Cr2PtSe6 (space group P-31m, #162) | r2SCAN+rVV10 | ionisation energy of a free-standing layer: 5.94 eV | ΔE_vac across an isolated layer: 0.00 eV | computed bulk-to-monolayer band-gap widening: 0.00 eV | net sheet magnetisation of a free-standing layer: 15.8 μB per nm² | E_exf per unit area: 24.8 meV/Å^2
BC2Li3 (space group C2/m, #12) | vdW-DF-cx | ionisation energy of a free-standing layer: 4.24 eV | ΔE_vac across an isolated layer: 0.00 eV | computed bulk-to-monolayer band-gap widening: 0.00 eV | net sheet magnetisation of a free-standing layer: 0 μB per nm² | E_exf per unit area: 120.1 meV/Å^2